1. bare germanium (001) wafer surface, 2×1 reconstructed, reaction SnCl2(g) → SnCl2* (addition to dangling bonds; the Sn atom bridges the two sites) at neighbouring atoms of two dimers in one row (bare Ge and bare Ge), surface supercell of 2.56 nm²: transition-state theory on RPBE//r2SCAN+rVV10 (remark: r2SCAN+rVV10 missed its lab check on barriers; a barrierless path may exist; a lower path may exist; the saddle may be that of another motion) log10 of the rate constant in s⁻¹ from the adsorbed state at 300 °C 9.9, log10 of the rate constant in s⁻¹ from the adsorbed state at 400 °C 10.4, log10 of the rate constant in s⁻¹ from the adsorbed state at 500 °C 10.7